{"compound": "Cr2Pd5Pt", "space_group": "I4/mmm", "method": "r2SCAN-L", "remark": "not the ground state; doubtful: it includes the strain energy of another functional's geometry", "energy of mixing from CrPt3 and CrPd3 in the Pm-3m structure [meV/atom]": -8.291}
{"compound": "InBiTe2", "space_group": "R3m", "system": "Cd substituting for In, 1 in 7", "method": "DFT-r2SCAN", "calculated gap between filled and empty levels [eV]": 0.000}